Simulation summary

crystal  symmetry  case  functional  result
trigonal ReAu11Bi6Sb12Te6  P-3, no. 147  (10-11) surface  the study of adsorption in HSE06+D4 (starting from r2SCAN's structures)  E_ads of COOH (HSE06+D4) -1.16 eV; adsorption energy of COOH relative to that of HCOO at the HSE06-D4 level 0.16 eV; E_ads of HCOO (HSE06+D4) -1.32 eV
orthorhombic CaGdAlO4 (CALGO)  Cmcm, no. 63  -  DFT (r2SCAN)  modulus of rigidity (G) 112 GPa; Young's modulus 278 GPa
monoclinic TaNi2Se3  P2_1/m, no. 11  (10-1) surface  r2SCAN+rVV10  surface formation energy 0.2 J m-2
monoclinic ordered CuGa0.75Al0.25Te2  C2, no. 5  (12-1) surface  r2SCAN+rVV10  surface formation energy 0.6 J m-2